{"formula": "HClO", "sg": "P2_12_12_1, no. 19", "xc": "rev-vdW-DF2", "density [g/cm³]": 1.57, "energy above competing phases [meV/atom]": 142}